InGaZnO₄ quenched into the amorphous state at 270 K ps⁻¹, Zn atom (bonded to 5 O; 3.97 Å from the defect) at an O vacancy (charge 0; the missing O was bonded to 2 In and 1 Ga; nearest metals In at 1.7 Å, In at 2.1 Å, Ga at 2.4 Å, Ga at 3.1 Å and Ga at 3.4 Å) | LAK on r2SCAN geometries (remark: such values missed their lab check; a learned potential made the glass; the structure isn't a minimum in HSE06) | ⁶⁷Zn NQCC (C_Q): -14.7 MHz
bare Ru(0001), dicarbonyl(cyclopentadienyl)cobalt adsorbed on a full inhibitor layer of bis(dimethylamino)dimethylsilane (bound by SiMe2(NMe2)2 → SiC6H17N2* + ½ H2; 1.9 per nm²), less one molecule per cell,, 1.57 nm² cell | r2SCAN+rVV10 (remark: not checked against measurements) | molecular adsorption energy (negative if bound): -3.49 eV
zinc(II) oxide [P6₃mc, no. 186], I1-type BSF on (0001), with 10×10²⁰ free holes per cm³ | r2SCAN (remark: not checked against measurements) | planar fault energy: 33.8 mJ/m²
nickel monoaluminide [Pm-3m, no. 221], Al self-interstitial, Al-Al dumbbell on Al's site, oriented about ⟨01-1⟩ | RPBE + dilute-defect thermodynamics with r2SCAN vibrations (remark: not checked against measurements) | log10 of the equilibrium defect concentration per lattice site at 400 °C in the stoichiometric crystal: -34.0 | log10 c_eq (per lattice site) at 400 °C, Al-rich by 0.2 at.%: -31.5 | log10 c_eq (per lattice site) at 400 °C, Ni-rich by 0.2 at.%: -35.3
ZrO2 [Pca21], interstitial Pt | r2SCAN (remark: the spin is unsure; a lower state may be missing; this charge state isn't settled) | local magnetic moment on the Pt atom in charge state +5, within its PAW sphere: 0.02 μ_B
Lu adatom on (100)-oriented L12 Al₃Lu with a mixed Al/Lu outermost layer, ideal cut, lowest-energy termination | RPBE (remark: the same calculation in r2SCAN missed its lab check on pure metals' adatoms) | migration barrier: 0.09 eV | diffusion activation energy Q = E_f + E_m, stoichiometric crystal at 300 °C: 2.62 eV
deprotonation of [Ti(C₂O₄)(OH)₂(H₂O)₂] to [Ti(C₂O₄)(OH)₃(H₂O)]⁻ and H⁺ in aqueous solution, ligand, in any protonation state: oxalate | ωB97M-V/SMD//B3LYP-D4 with 12 explicit outer waters plus a DLPNO-CCSD(T) correction found without them (remark: the same calculation in ωB97M-V/SMD missed its lab check; the method's mean absolute error on like measurements is 1.9 log units) | acidity constant pK_a at 25 °C: 4.6
wurtzite Ga0.75Sc0.25N with Lu on 8.33% of the cation sites, stress-free, one quasi-random Ga32Sc12Lu4N48 cell, single domain | r2SCAN+rVV10 (remark: not checked against measurements) | elastic constant C11: 278 GPa | elastic constant C12: 143 GPa | elastic constant C13: 123 GPa | elastic constant C33: 227 GPa | elastic constant C44: 77 GPa
amorphous ternary oxide containing gallium and zinc in a mole ratio of 5 to 1, O atom (bonded to 3 Ga; 2.60 Å from the defect) at an O vacancy holding one H (charge -1; as H on metal; the missing O was bonded to 2 Ga and 2 Zn; nearest metals Ga at 1.4 Å, Ga at 1.7 Å, Ga at 2.1 Å, Ga at 3.0 Å and Ga at 3.6 Å) | LAK on r2SCAN geometries (remark: such values missed their lab check; a learned potential made the glass; metals trap two of the electrons, and in HSE06 such forms are almost never as stable as charge +1; the sign means little, as η is near 1) | ¹⁷O quadrupole coupling constant (C_Q): 4.50 MHz
4H-silicon carbide, Ge–vacancy pair moving on the Si sublattice, path: the lowest for long-range travel, charge 0 | r2SCAN (remark: a rival form or path lies close; the pair may not be bound; the supercell may bias an open shell's anisotropy; not checked against measurements) | lowest principal value of the elastic dipole difference, saddle point minus orientation-averaged ground state (positive = expansive): 4.9 eV | second-largest eigenvalue of the migration dipole tensor P_sad − ⟨P_gs⟩, ground state averaged over its orientations, positive sign for dilation: 8.5 eV | max. principal value of the migration dipole tensor, transition state minus orientational average of the ground state (> 0 for expansion): 31.0 eV
zinc-blende gallium(III) arsenide, Hf substituting for Ga, charge +1, no free-carrier scattering, 1e20 defects/cm³ | PBEsol (partly with r2SCAN force constants) + T-matrix and Boltzmann transport (remark: the same calculation in r2SCAN missed its lab check on dopants that give free carriers; the defect's scattering is probably a little low; from a small supercell, whose images affect the defect strongly) | lattice thermal conductivity reduction at 300 K: 49 % | 300 K thermal resistivity rise due to defects: 27 m K/kW
free-standing (100) slab of tetragonal (P42/nmc) Hf₀.₅Zr₀.₅O₂ with 8 cation layers, indexed on a 3.6 × 3.6 × 5.2 Å cell, Hf and Zr in alternate planes, at -3% biaxial strain, bare | r2SCAN on r2SCAN+rVV10 geometries (remark: not checked against measurements; the film left that phase as it relaxed, and what it became depends on the search) | surface excess energy per unit area, averaged over both sides and referenced to the equally strained crystal: 1.364 J m-2 | excess energy over the strain-free bulk monoclinic polymorph (P21/c): 515.1 meV per cation | absolute vacuum-level difference between the two surfaces: 0.19 eV
In-Ga-Zn oxide (amorphous, 1:4:1 metal atomic ratio), O atom (neighbours Ga at 1.85 Å (which has 5 O), Ga at 2.03 Å (4 O), Zn at 2.04 Å (5 O), In at 2.15 Å (6 O); 2.8 Å from the defect) at an O vacancy (charge +1; the missing O was bonded to 2 Ga; nearest metals Ga at 1.9 Å, Ga at 2.4 Å, Zn at 2.7 Å, Ga at 2.9 Å and Zn at 3.0 Å) | HSE06 on r2SCAN geometries (remark: a learned potential made the glass; this form is never the stable one in HSE06) | s-like net spin within the atom's PAW radius: 0.009 electrons | p contribution to the atom's net spin in its projector augmented-wave (PAW) sphere: 0.044 electrons
gas-phase reaction Ru(C2H5)Cp(CO)2 + Si(O)(OSiH3)3 → Ru(C2H4)Cp(CO)2 + Si(OH)(OSiH3)3, second reactant: a molecular model of a non-bridging oxygen, which is an Si-O radical; surface modeled: silica | ωB97M-V//ωB97X-D3(BJ) (remark: not checked against measurements) | ΔH_r(T = 298 K): -124.7 kJ mol⁻¹ | Gibbs free energy of reaction at 100 °C and 1 bar: -126.2 kJ mol⁻¹ | Gibbs free energy of reaction at 200 °C and 1 bar: -127.4 kJ mol⁻¹ | Gibbs free energy of reaction at 300 °C and 1 bar: -128.8 kJ mol⁻¹ | Gibbs free energy of reaction at 400 °C and 1 bar: -130.5 kJ mol⁻¹
amorphous In-Ga-Zn oxide (In:Ga:Zn = 2:1:1), O atom (bonded to 1 Ga and 2 Zn; 3.65 Å from the defect) at interstitial H (charge -1; as H on metal; nearest metals Zn at 1.6 Å, Zn at 1.7 Å, In at 2.6 Å, Ga at 2.9 Å and Zn at 3.2 Å) | r2SCAN (remark: such values missed their lab check; a learned potential made the glass; usually not the lowest form at this charge; includes a lasting rearrangement of the glass) | ¹⁷O quadrupole coupling constant (C_Q): 4.73 MHz | asymmetry parameter of the nuclear quadrupole interaction: 0.29
S substituting for Al at the coincidence interface of RuAl(110) with Si-terminated 3C-SiC(111), one solute atom per 1.64 nm², matched at 13:20 surface cells, rotated by 16.1°, SiC strained by 0.8% and -1.3% | r2SCAN (remark: this method missed its lab check; an idealized interface, with no sites tried inside the SiC; the host has moments that may be an artifact) | change in Griffith work of interfacial separation per solute atom (Rice-Wang, negative if embrittling), solute on the RuAl fracture surface: -0.37 eV | ΔW_sep (solute on the RuAl fracture surface): -0.04 J m-2